Calculated properties

splitting of an adsorbed H₂ molecule into 2 H adatoms on F-precovered Ir(211), F coverage 14.6 nm⁻², 1.09 nm² cell | rev-vdW-DF2 (remark: this method missed its lab check on clean surfaces' barriers; the layer has a lower arrangement that the search missed; the layer rearranges into a higher form than its reference, and a lower one may exist; getting through the layer probably has a higher barrier; the clean surface's value is doubtful; it binds differently on the clean surface) | ΔΔE_TS (covered − clean, each vs. gas phase) 0.07 eV
non-crystalline In–Ga–Zn oxide with [In]:[Ga]:[Zn] = 1:2:1, O atom (bonded to 1 In and 2 Ga; 3.99 Å from the defect) at interstitial H (charge -1; as a hydroxyl; nearest metals Ga at 2.4 Å, Ga at 2.4 Å, In at 2.8 Å, Ga at 2.9 Å and Ga at 3.0 Å) | LAK on r²SCAN geometries (remark: such values missed their lab check; a learned potential made the glass; it may ionize in a larger cell; metals trap two of the electrons, and in HSE06 such forms are almost never as stable as charge +1; includes a lasting rearrangement of the glass) | ¹⁷O quadrupole coupling C_Q (eQV_zz/h) 4.82 MHz
adjacent Hf-on-Mo and O-on-S substitution pair in suspended monolayer 2H-MoS₂ | HSE | stable charge state at midgap Fermi level -1 e | q_max (stable charge states) 0.00 e | lower end of the range of stable charges -2 e
(001) face of bare monoclinic WO₃, ordered monolayer of the carboxylic acid C8H8O2 (R-COOH → RCOO* + H*, R = benzyl, H* on a surface anion) | BEEF-vdW on rev-vdW-DF2 geometries (remark: not checked against measurements; a small difference, which magnifies errors; at one density or more, protons moved, so the layer isn't quite the equation's product) | differential reaction energy per molecule from 1.84 to 3.69 molecules/nm² (negative = favorable) -1.2 eV
bare Pd(111), ordered monolayer of the phosphonic acid C4H11O3P (R-PO(OH)2 → RPO3H* + ½ H2, R = butyl), 3.81 molecules per nm², 1 per cell | rev-vdW-DF2 (remark: this kind of calculation missed its lab check; r2SCAN+rVV10's magnetism here may be an artefact) | film thickness from the topmost atom of the uncoated substrate to the topmost atom of the monolayer, ignoring hydrogen 6.1 Å
H/Si(001)-(2×1) (fully covered apart from the reacting sites), band of the antisymmetric Si-H stretch of SiH3 bonded to Si (2 modes per cell) at the reacting site after the step SiH3Cl(g) → SiH3* + Cl* (at the two atoms of one dimer (bare Si and bare Si)), 2.4 nm² cell | rev-vdW-DF2 (remark: the product may have lower forms) | harmonic vibrational frequency (intensity-weighted average) 2149 cm^-1
glassy GeS₂, one NH3 molecule | PBE0-D3(BJ) on r²SCAN+rVV10 geometries (remark: not checked against measurements; a learned potential made the glass) | E(host + gas) − E(host) − E(free gas) at the most stable site (median of 5 cells) -1.31 eV
Ge-substituted GaSb (F-43m, Ga-site dopant fraction 6.25%, dopant concentration 1.1×10²¹ cm⁻³), periodic array of neutral dopants, at the undoped r2SCAN+rVV10 lattice, no spin-orbit coupling | TASK on r²SCAN geometries (remark: the same calculation in HSE06 missed its lab check) | calculated doping-induced change in the separation of the host-like conduction and valence band edges -0.250 eV
MoF₅* on CO-precovered Mo(110), 10.7 CO nm⁻², 1.12 nm² cell | optB88-vdW//rev-vdW-DF2 (remark: the same calculation in rev-vdW-DF2 missed its lab check on clean surfaces; an adsorbed state may be short-lived; it may split as it lands; it binds differently on the clean surface) | change in adsorbate binding energy from the clean surface (positive = weakened, negative = strengthened) 2.72 eV
Ge [Fd3̄m, no. 227], ordered alloy with In substituting for 1 of 16 Ge atoms, neutral Ge15In cell of symmetry F-43m, in tension along [111], other stresses relaxed | r²SCAN | dilatation at 15% applied strain in tension 10.5 % | dilatation at 17.5% applied strain in tension 12.3 % | dilatation at 20% applied strain in tension 13.9 %
loss of a C atom from CHC* to the Al/Ru-terminated RuAl(110) surface, leaving CH* + C* | harmonic transition-state theory on RPBE//rev-vdW-DF2 | log10 k_fwd (s⁻¹) at 200 °C 1.0 | log10 k_fwd (s⁻¹) at 300 °C 3.1 | log10 k_fwd (s⁻¹) at 400 °C 4.6 | log10 kb (s⁻¹ per site, unit coverages) at 300 °C -2.0
Zn at the coincidence interface of Mo(110) with two sheets of graphene, one solute atom per 1.12 nm², matched at 16:22 surface cells, rotated by 6.2°, graphene strained by -0.1% and -2.6% | RPBE+D4 (remark: not checked against measurements; an idealized interface, with no sites tried inside the graphene; its dispersion energy is unsure; its electronic state is unsure) | energy change on moving the solute from a substitutional site in bulk Mo to the most stable segregation site -0.89 eV
F-bearing amorphous HfO₂, rearranged, recoil ejection of O from the surface, kick along the outward normal to the O atom, which has 3 O-Hf bonds to the surface and lies 3.15 Å below the highest atom, 1.19 nm² cell at 0 K | r²SCAN+rVV10 on r²SCAN geometries (remark: not checked against measurements; a learned potential made the glass) | unrelaxed removal energy of neutral O (all atoms fixed) 9.72 eV
glassy Nb₂O₅, one N2 molecule, at one cell's lowest site, centred 2.77 Å from the nearest atom of the undisturbed glass, closest contact N to O 2.78 Å | r²SCAN+rVV10 (remark: not checked against measurements; a learned potential made the glass) | solution energy E_sol (gas-phase reference, negative = bound) -0.24 eV | ZPE term in the dissolution energy 0.04 eV
reaction Co(CO)₄* → Co(CO)₃* + CO* on Co/Si-terminated CoSi(100) precovered with 12.8 H per nm², 1.17 nm² cell | harmonic transition-state theory on RPBE//rev-vdW-DF2 (remark: the layer rearranges into a higher form than its reference, and a lower one may exist; it may split as it lands; may be too fast, as any rise to the separated fragments isn't counted; further bonds break past the saddle; the reactant is unbound in this method, so this means little) | log10 k_fwd (s⁻¹) at 200 °C 9.4 | log10 k_fwd (s⁻¹) at 300 °C 10.2 | log10 k_fwd (s⁻¹) at 400 °C 10.7
SiO₂(101) (α-cristobalite, single SiOH: 4.9 nm⁻²), Cl atom (in Cl2H2O2W; bonded to W; accepting an H bond from O) of the adsorbed product of the step O-WCl3(OH)* + H2O → O-WCl2(OH)2* + HCl (earlier: WCl5 binds at O-H and loses Cl as HCl, then H2O replaces the grafted group's Cl with OH, releasing HCl), coverage 0.61 per nm² | HSE06 ΔSCF on r²SCAN+rVV10 geometries (remark: its lab check passed, but had no case like this; the product may have lower forms) | BE(Cl 2p3/2) relative to E_vac of the surface prior to adsorption (single-line experimental calibration) 204.27 eV